Computed values

Formula  Case  Method  Remark  Mean internuclear distance r of the bonds taking part in the stretch [Å]
clean Si(001)-2×1  band of the Si-H stretch of SiH bonded to three Si (one mode per cell) at the reacting site after the step AsH3(g) → AsH2* + H* (at the two atoms of one dimer (bare Si and bare Si)), 2.4 nm² cell  rev-vdW-DF2  the product may have lower forms  1.504